Simulation summary

Compound & Case & Method & m(N) within the atomic spheres at t = 5.43 fs [μ_B] & m(N) within the atomic spheres at t = 10.38 fs [μ_B] & m(N) within the atomic spheres at t = 15.91 fs [μ_B] & m(N) within the atomic spheres at t = 23.6 fs [μ_B] & m(N) within the atomic spheres at t = 35.5 fs [μ_B] & m(N) within the atomic spheres at t = 50.67 fs [μ_B] \\
\hline
bare cubic TaN(100) & recoil ejection of N from the surface, outermost N held by 5 N-Ta bonds to the surface, knocked at 25° to the outward normal with a random open azimuth, 10.02 eV recoil, single trajectory, 0.77 nm² slab cell, 0 K & r2SCAN molecular dynamics & 0.01 & 0.01 & 0.52 & 1.09 & 1.48 & 1.68 \\